We ran r2SCAN on hexagonal yttrium zinc gallium germanide (Y3ZnGa3Ge2) (No. 189) (remark: metallic, and in good metals electrons carry most of the heat) and found that its electronic thermal conductivity by Wiedemann Franz at 300 K is 13 W/(m K), its bulk over shear modulus is 1.97, its longitudinal sound speed is 4.65 km/s, its transverse sound speed is 2.56 km/s, its mean sound speed is 2.85 km/s, its Debye temperature is 312 K and its minimum lattice thermal conductivity is 0.74 W/(m K).

When triclinic zirconium sulfide (Zr7S12) (No. 2) is calculated with r2SCAN, the states at the Fermi level per eV per atom of its element (Zr 4d) is 0.70 and the states at the Fermi level per eV per atom of its element (S 3p) is 0.10.

We ran r2SCAN on trigonal barium magnesium hydride (Ba2MgH6) (No. 164) and found that its elastic constant (C11) is 88.3 GPa, its elastic constant (C12) is 14.7 GPa, its elastic constant (C13) is 19.4 GPa, its elastic constant (C33) is 77.2 GPa, its elastic constant (C44) is 32.6 GPa and its elastic constant (C14) is -8.2 GPa.

When chalcopyrite AgInSe2 (I-42d) is calculated with r2SCAN+SOC, the valence split off energy is 0.20 eV, the valence spin splitting is 8 meV, the valence spin splitting coefficient α is 0.26 eV Å, the conduction spin splitting is 0.00 meV and the conduction spin splitting coefficient α is 0.12 eV Å.

We ran r2SCAN on trigonal magnesium platinum neptunium oxide (MgPtNpO6) (No. 163) and found that its energy above hull is 41 meV/atom, its cohesive energy is 5.39 eV/atom, its density is 8.53 g/cm³ and its formation energy with spin-orbit coupling is -2.230 eV/atom.

When triclinic CuNa2O10Si4 (No. 2) is calculated with r2SCAN+U, the Curie Weiss temperature is -0.99 K.

We ran r2SCAN on hexagonal tantalum indium carbide (Ta4InC3) (No. 194) and found that its plasma frequency is 3.39 eV, its rms Fermi velocity is 4.14 ×10⁵ m/s, its resistivity times mean free path is 19.8 ×10⁻¹⁶ Ω m², its lowest plasma frequency is 2.50 eV, its highest plasma frequency is 3.76 eV and its resistivity times mean free path along best axis is 16.3 ×10⁻¹⁶ Ω m².

When tetragonal Br4I2Rb2Sn (No. 139) is calculated with r2SCAN+rVV10, the electron density of states mass is 0.30 m_e, the effective density of conduction states at 300 K is 4.1e+18 per cm³, the distance to the next conduction band is 3.77 eV, the hole mass is 1.2 m_e, the hole density of states mass is 3.1 m_e and the effective density of valence states at 300 K is 1.4e+20 per cm³.

When monoclinic bismuth copper oxide (Bi3CuO6) (No. 4) is calculated with r2SCAN+U, the mean Bader charge (Bi) is 2.01 e, the mean Bader charge (Cu) is 1.11 e and the mean Bader charge (O) is -1.19 e.

We ran r2SCAN on tetragonal Mo-Mn-Pt compound MoMnPt14 (No. 123) and found that its mean Bader charge (Mo) is 1.32 e, its mean Bader charge (Mn) is 1.13 e and its mean Bader charge (Pt) is -0.18 e.

We ran r2SCAN+U+rVV10 on monoclinic thallium manganese indium chloride (Tl2MnIn2Cl6) (No. 12) and found that its electrons per atom (filled shells, Tl 6s) is 1.9, its band centre from the valence band top (filled shells, Tl 6s) is -4.35 eV, its electrons per atom (filled shells, Tl 6p) is 0.8, its electrons per atom (filled shells, Mn 3d) is 5.2, its band centre from the valence band top (filled shells, Mn 3d) is -3.74 eV and its electrons per atom (filled shells, In 5s) is 1.8.

When monoclinic tungsten dioxydifluoride (WO2F2) (No. 9) is calculated with r2SCAN+rVV10, the electrons per atom (filled shells, W 5d) is 2.9, the band centre from the valence band top (filled shells, W 5d) is -4.60 eV, the electrons per atom (filled shells, O 2p) is 4.7, the band centre from the valence band top (filled shells, O 2p) is -2.67 eV, the electrons per atom (filled shells, F 2p) is 5.5 and the band centre from the valence band top (filled shells, F 2p) is -3.40 eV.

We ran r2SCAN on tetragonal Zr-Ru-Pd compound Zr2RuPd (No. 123) and found that its colour CIELAB (L*) is 75, its colour CIELAB (a*) is 5, its colour CIELAB (b*) is 7 and its colour CIELAB (C*) is 8.

When tetragonal potassium barium plutonium oxide (K2BaPu2O7) (No. 139) is calculated with r2SCAN+U, the field gradient Vzz (K) is -1.24 ×10²¹ V/m², the field gradient's asymmetry (K) is 0.05, the quadrupole coupling size (K) is 1.81 MHz, the highest NQR line (K) is 0.907 MHz, the field gradient Vzz (Ba) is -1.46 ×10²¹ V/m² and the field gradient's asymmetry (Ba) is 0.13.

We ran r2SCAN on MgRh2Bi (P4/mmm) and found that its colour CIELAB (L*) is 79, its colour CIELAB (a*) is -3, its colour CIELAB (b*) is 0.00 and its colour CIELAB (C*) is 3.

When tetragonal yttrium bismuth plutonium oxide (YBiPuO2) (No. 107) is calculated with r2SCAN, the nearest neighbours (Y–O) is 2.24 Å, the nearest neighbours (Pu–O) is 2.30 Å and the nearest neighbours (Bi–Pu) is 3.52 Å.